Computed values

formula & symmetry & theory & mean Co 2p3/2 core-level binding energy from core-hole calculations [eV] & maximum Co 2p3/2 BE difference between sites [eV] \\
\hline
Co$_{4}$MnVSi$_{2}$ & No. 166 & r²SCAN, with a core hole & 778.77 & 0.15 \\